DFT results

compound & space group & system & functional & remark & result \\
\hline
CuAuAs$_{2}$Te$_{2}$ & Cc & - & r2SCAN meta-GGA & - & formation energy per atom -0.04 eV/atom \\
Rh2Ir & P63/mmc & - & DFT (PBEsol) & - & shear modulus 178 GPa; tensile modulus 452 GPa \\
ZnGa2GeN4 & P-42m & temperature: 300, grain: 20, mass of: Ga, mass: 27.0 & Boltzmann equation in r2SCAN, with Ga's mass set to 27 & - & directionally averaged κ$_{L}$ at 300 K from the r2SCAN phonon BTE with one element's mass altered 79.44 W/(m·K); phonon thermal conductivity κ$_{ph}$ in the highest-κ direction at 300 K, from the Boltzmann equation with r2SCAN and a modified mass for one element 82.75 W/(m·K); lattice thermal conductivity along the least conductive direction at 300 K (BTE, r2SCAN, one element's atomic mass modified) 72.83 W/(m·K); r2SCAN-BTE phonon thermal conductivity anisotropy factor (highest/lowest direction) at 300 K after changing the atomic mass of one element 1.14; direction-averaged κ$_{L}$ at 300 K without isotope scattering (r2SCAN phonon BTE, modified atomic mass for one element) 91.78 W/(m·K); r²SCAN BTE mode-averaged phonon linewidth normalized by frequency at 300 K with mass substitution on one element 0.44 % \\
CsKSb & Pnma & temperature: 300 & Boltzmann equation in the hybrid HSE06 & - & phonon ⟨Γ/ω⟩ at 300 K (HSE06, BTE) 9.30 % \\
Re$_{4}$NiOs$_{5}$ & Amm2 & - & Meep, on r2SCAN & - & wire-grid polarisation extinction ratio for 365 nm light 45.9 dB; transmittance of the wire-grid polariser at a wavelength of 365 nm 61 % \\
Mg$_{4}$Si$_{3}$As$_{6}$Te & R3 & - & r2SCAN meta-GGA & - & high-frequency dielectric constant ε$_{∞}$ (r2SCAN) 8.36 \\
Sr$_{7}$LaBi$_{6}$Br$_{2}$ & Fm-3m & - & r2SCAN+rVV10 & - & volumetric mass density 6.03 g cm⁻³; E$_{coh}$ 3.55 eV/atom; total DOS at the Fermi energy 0.52 per eV per atom \\
Mg$_{16}$Cr$_{3}$S$_{19}$ & R3 & temperature: 300 & HSE06 hybrid DFT & without scattering by spins & κ$_{L}$ along the highest-κ$_{L}$ direction (BTE, HSE06, 300 K) 4.49 W/(m·K); mean phonon thermal conductivity κ$_{ph}$ at 300 K for isotopically pure material (Boltzmann transport, HSE06) 4.45 W/(m·K); κ$_{L}$ along a at 300 K (HSE06, BTE) 4.39 W/(m·K); HSE06-BTE κ$_{l}$ ∥ b at 300 K 4.39 W/(m·K); c-axis lattice thermal conductivity at 300 K from the Boltzmann transport equation with HSE06 4.49 W/(m·K) \\